Calculated properties

## HfO₂ (amorphous, bare surface), reaction C4H9S* → C4H8 + S* + H* at a full inhibitor layer of butanethiol (bound by BuSH → C4H9S* + H*; 0.8 per nm²), 1.19 nm² of surface per supercell
transition-state theory on r2SCAN+rVV10 results
remark: this method missed its lab check on layers' densities and losses; one patch of a glass that a learned potential made
lg(k_des/s⁻¹) for gaseous product desorption, T = 250 °C: 11.7

## amorphous SiO2 with 4.1 OH per nm², reaction O-H* + Ru(EtCp)2 → O-Ru(EtCp)* + EtCpH (Ru(EtCp)2 = bis(ethylcyclopentadienyl)ruthenium) at a full inhibitor layer of benzotriazole (bound by benzotriazole + OH* → C6H4N3* + H2O; 2.1 per nm²), less one molecule per cell,, 1.45 nm² cell, gas at 10 Pa
transition-state theory on optB88-vdW//r2SCAN+rVV10 results
remark: not checked against measurements; one patch of a glass that a learned potential made; the reference layer relaxed to a lower form; the slab has a lower form; with estimated vibrations
lg(k_des/s⁻¹) for gaseous product desorption, T = 250 °C: 4.5
log10 of the reactive sticking coefficient at 250 °C: -11.4